MoAl2W3N6 (No. 8) by DFT (PBE) (remark: doubtful: the cell and its end members may not have kept one structure) -> energy of mixing from WMoN2 and WAlN2 in the Cm structure -32.42 meV/atom
Mo2AlW3N6 (No. 8) by DFT (PBE) (remark: doubtful: the cell and its end members may not have kept one structure) -> energy of mixing from WMoN2 and WAlN2 in the Cm structure -3.899 meV/atom